First-principles data

crystal & symmetry & system & expt. & functional & remark & result \\
\hline
GaAlAs$_2$ & P$\bar{4}$m2 & -4.5% (001) biaxial strain & - & PET-OMAD-S (machine-learned potential) & - & energy relative to the unstrained cell 30.99 meV/atom; mean in-plane stress, positive in tension -5.125 GPa \\
Co4Al3Fe & Im-3m & - & - & PBE & - & lattice constant a 5.696 Å; density 6.696 g/cm³; mean distance to the nearest neighbour 2.466 Å \\
In4SbAs2P & P-42m & -3% biaxial strain in the (110) plane & - & PBEsol & - & volume 28.0 Å³/atom \\
hafnium(IV) silicate & Cmmm & - & - & HSE06@PBE & - & calculated smallest direct gap 3.819 eV \\
HfVS$_4$ & - & two-dimensional crystal, +0.8% in-plane uniaxial strain perpendicular to the shortest lattice vector & - & LDA & - & calculated band gap 0.00 eV \\
hafnium zirconate & P2$_1$/c & applied [001]–[010] shear of +2.25% & - & SevenNet-l3i5 (machine-learned potential) & - & energy relative to the unstrained cell 3.318 meV/atom; shear stress 3.623 GPa \\
CdHfNSb & P3m1 & - & - & MS2 & doubtful: the gap is so narrow that the bands may be crossed or inverted & calculated band gap 0.09 eV \\
In$_3$AlB$_2$N$_6$ & Amm2 & - & - & LDA & doubtful: it includes the strain energy of another functional's geometry & formation energy -0.33 eV/atom \\
SnSiC$_2$ & P3m1 & - & - & r²SCAN & - & volume 13.1 Å³/atom \\
wurtzite MnO & P63mc & spins ferromagnetic & MnO (Fm-3m): ordered moment 5 μB (for Mn, neutron diffraction) & LAK & - & density of states within about 0.4 eV of the Fermi level 0.037 states/eV per atom; spin polarisation near the Fermi level 99.20 %; largest spin moment on one atom 4.488 μB \\
TaNbRu$_2$Co$_2$ & Imm2 & - & - & AM05 & doubtful: it includes the strain energy of another functional's geometry & formation energy -0.14 eV/atom \\
In$_2$Ga$_2$AlSb$_5$ & F222 & - & - & PET-OMAD-S (machine-learned potential) & - & volume 31.0 Å³/atom \\
GdRhAg & Pnma & - & - & PBE+U & - & formation energy -0.45 eV/atom \\
SnBiSbSe4 & R3m & - & - & rev-vdW-DF2 & - & formation energy -0.35 eV/atom \\
CrNiTe$_2$ & P$\bar{3}$m1 & +3% axial strain in the [11$\bar{2}$0] direction & - & SevenNet-0 (machine-learned potential) & - & volume 20.4 Å³/atom \\
SnOS & P2$_1$3 & - & - & PBE & - & bulk modulus 89 GPa \\
Ge$_2$SbScTe$_5$ & P3m1 & +2.4% (0001) biaxial strain & - & rVV10 & - & lattice constant a 4.369 Å; lattice constant c 16.86 Å; density 5.660 g/cm³; mean distance to the nearest neighbour 2.978 Å; shortest distance from Te to its first shell of neighbours 2.939 Å; longest distance from Te to its first shell of neighbours 3.196 Å \\
WCl6 & Im-3m & - & - & GW (G₀W₀@PBE) & - & calculated band gap 3.87 eV \\
Ti$_2$CoAuP$_2$ & Pmn2$_1$ & - & - & r2SCAN+rVV10 & doubtful: it includes the strain energy of another functional's geometry & formation energy -0.70 eV/atom \\
Ga$_3$AlAs$_3$Sb & P3m1 & +2.4% (10$\bar{1}$0) biaxial strain & - & PET-OMat-S (machine-learned potential) & - & energy relative to the unstrained cell 10.29 meV/atom; mean in-plane stress, positive in tension 2.614 GPa \\
NbMoRuCo & Pmmm & - & - & PBEsol & - & density of states within about 0.2 eV of the Fermi level 1.068 states/eV per atom; mean Fermi velocity 4.496 10⁵ m/s \\
Pb$_2$LaTaO$_6$ & C2/m & - & - & HSE06@PBE & - & calculated band gap 2.89 eV \\
CrMnPGe & Cm & -2% uniaxial strain along [100] & - & PBEsol & doubtful & longest distance from Mn to its first shell of neighbours 2.482 Å; mean transverse strain 0.484 % \\
TaNbN$_2$ & P4/mmm & - & - & PET-OMAD-S (machine-learned potential) & - & bulk modulus 352 GPa \\